Computed values

With DFT-LDA, we obtain for Ru3CuNiAl5 (#6) (remark: doubtful: it includes the strain energy of another functional's geometry) an enthalpy of formation of -0.64 eV per atom.